BaAu3Ga2 (P6/mmm) / GGA-PBEsol / electronic DOS in a window of about ±0.2 eV centered on the Fermi energy: 0.438 states/eV per atom / G_VRH: 26.95 GPa / polycrystalline Young's modulus (Hill): 73.03 GPa / C11: 104.4 GPa / C12: 58.02 GPa / C13: 78.53 GPa
Ti5TaAu2 (P-4m2, No. 115) / DFT-LDA / electronic DOS in a window of about ±0.2 eV centered on the Fermi energy: 0.763 states/eV per atom
AgZr6Al (P4/mmm, No. 123), constrained to the MgZr6Al lattice / GGA-PBEsol / electronic DOS in a window of about ±0.2 eV centered on the Fermi energy: 0.969 states/eV per atom
Ba2MgIn3 (Cm, No. 8), biaxially strained by +1.5% in the (001) plane / mBEEF / electronic DOS in a window of about ±0.2 eV centered on the Fermi energy: 0.500 states/eV per atom
Au2GeTe3 (Imm2, No. 44) / r²SCAN / electronic DOS in a window of about ±0.2 eV centered on the Fermi energy: 0.229 states/eV per atom
ScPdSn (F-43m) / GGA-PBEsol / electronic DOS in a window of about ±0.2 eV centered on the Fermi energy: 0.936 states/eV per atom / mean Fermi velocity ⟨vF⟩: 3.377 10⁵ m/s / G_VRH: 34.90 GPa / polycrystalline Young's modulus (Hill): 94.25 GPa / C11: 155.8 GPa / C12: 79.62 GPa
V4Cr (I4/m) / DFT-LDA / electronic DOS in a window of about ±0.2 eV centered on the Fermi energy: 1.439 states/eV per atom
L12 Ni3Pd / GGA-PBEsol / electronic DOS in a window of about ±0.2 eV centered on the Fermi energy: 1.647 states/eV per atom / mean Fermi velocity ⟨vF⟩: 2.582 10⁵ m/s / spin polarization P close to the Fermi level: -77.40 % / G_VRH: 95.81 GPa / polycrystalline Young's modulus (Hill): 250.6 GPa / C11: 299.1 GPa